Computed values

r²SCAN+U run on tetragonal CrGeSbO6(201) surface (space group P-421m) finished: ionisation energy = 6.27 eV
r2SCAN run on trigonal SrAlIO6(0001) surface (space group P312) finished: ionisation energy = 4.32 eV
r²SCAN+rVV10 run on MnCr2O8 (space group P-3), (0001) surface finished: ionisation energy = 8.97 eV
r²SCAN+rVV10 run on orthorhombic Ra2IrO5(001) surface (space group Pnma) finished: ionisation energy = 3.19 eV
r²SCAN+rVV10 run on orthorhombic Bi2GeO5(310) surface (space group Cmc21) finished: ionisation energy = 6.41 eV
r2SCAN run on tetragonal EuAgF4(112) surface (space group I41/amd) finished: ionisation energy = 6.44 eV
r2SCAN run on ilmenite NiTiO3(10-14) surface (space group R-3) finished: ionisation energy = 6.56 eV
r2SCAN run on CaO(100) surface finished: ionisation energy = 4.25 eV